Simulation summary

Within r2SCAN, H_i defect in amorphous Ga-Zn oxide, cation ratio Ga:Zn = 2:1 (mean across sites) (remark: a learned potential made the glass; not checked against measurements; some of its traps are shallow in r2SCAN, and may ionise in a larger cell) is found to have an energy of a hydroxyl with two nearby trapped electrons relative to the hydride in charge state -1 of -0.14 eV.
H_i defect in amorphous In-Zn oxide, cation ratio In:Zn = 1:5 (mean across sites) was studied in r2SCAN (remark: a learned potential made the glass; not checked against measurements; some of its traps are shallow in r2SCAN, and may ionise in a larger cell), where its energy of a hydroxyl with two nearby trapped electrons relative to the hydride in charge state -1 equals -0.16 eV.
H_i in a-In-Ga-Zn-O (In:Ga:Zn = 1:1:4) (mean across sites) was studied in DD-PBE0 (remark: a learned potential made the glass; not checked against measurements; some of its traps are shallow in r2SCAN, and may ionise in a larger cell), where its energy of a hydroxyl with two nearby trapped electrons relative to the hydride in charge state -1 equals -0.43 eV.
Within DD-PBE0, H_i in a-In-Ga-Zn-O (In:Ga:Zn = 2:3:1) (mean across sites) (remark: a learned potential made the glass; not checked against measurements; some of its traps are shallow in r2SCAN, and may ionise in a larger cell) is found to have an energy of a hydroxyl with two nearby trapped electrons relative to the hydride in charge state -1 of -0.31 eV.
H_i defect in amorphous In-Ga oxide, cation ratio In:Ga = 2:1 (mean across sites) was studied in HISS (remark: a learned potential made the glass; not checked against measurements; some of its traps are shallow in r2SCAN, and may ionise in a larger cell), where its energy of a hydroxyl with two nearby trapped electrons relative to the hydride in charge state -1 equals 0.01 eV.
Within r2SCAN, H_i in a-In-Ga-Zn-O (In:Ga:Zn = 2:1:3) (mean across sites) (remark: a learned potential made the glass; not checked against measurements; some of its traps are shallow in r2SCAN, and may ionise in a larger cell) is found to have an energy of a hydroxyl with two nearby trapped electrons relative to the hydride in charge state -1 of -0.43 eV.
Within HSE06 (relaxed in HSE06), hydrogen interstitial (H_i) in amorphous InGaZnO4 (mean across sites) (remark: a learned potential made the glass; not checked against measurements; some of its traps are shallow in r2SCAN, and may ionise in a larger cell) is found to have an energy of a hydroxyl with two nearby trapped electrons relative to the hydride in charge state -1 of -0.35 eV.